DFT results

Task: estimate the GGA-PBEsol result for the band of the symmetric Si-H stretch of SiH2 bonded to Si (one mode per cell) at the reacting site after the step Si2H6(g) → Si2H5* + H* (at the two atoms of one dimer (bare Si and bare Si)) on clean Si(001)-2×1 (2.4 nm² cell) (remark: not checked against measurements; the product may have lower forms; rough, from few k-points).
Answer: IR intensity per cell summed over both in-plane directions 8.5 km/mol

Q: What does rev-vdW-DF2 give for the band of the Si-H stretch of SiH2 bonded to Ge and Si (2 modes per cell) at the reacting site after the step Si2H6(g) → Si2H5* + H* (at two bonded surface atoms (bare Ge and bare Ge)) on otherwise H-covered Ge(110) (1.4 nm² cell) (remark: not checked against measurements; the product may have lower forms)?
A: The surface-normal component of the infrared intensity per cell is 8.6 km/mol.